According to BLYP, CrTi$_{2}$CN$_{2}$ (Fmm2) (under an applied pressure of 8 GPa) has a density of electronic states g(E) within roughly 0.4 eV on either side of the Fermi level of 0.315 states/eV per atom and a highest spin moment of any atom of 2.089 Bohr magnetons.